DFT results

HSE06-D3(BJ)//r2SCAN+rVV10 run on methylated a-SiO2 (SiOCH model) with 2.8 Si-CH3 and 1.4 OH per nm², reaction O-H* + Ru(dmbd)(CO)3 → O-Ru(CO)3(dmbd·H)* (Ru(dmbd)(CO)3 = tricarbonyl(2,3-dimethylbutadiene)ruthenium) at a full inhibitor layer of bis(dimethylamino)dimethylsilane (bound by SiMe2(NMe2)2 + H* → SiC4H12N* + C2H7N; 0.7 per nm²), 1.45 nm² cell (remark: not checked against measurements; one patch of a glass that a learned potential made; the slab may have a lower form) finished: saddle-point energy relative to the isolated reactants = 2.66 eV, activation energy from the adsorbed state = 3.32 eV, increase in TS energy caused by the inhibitor, relative to the uninhibited surface, each at its best site = 2.14 eV, reaction energy to the adsorbed products, relative to the separated reactants = 1.96 eV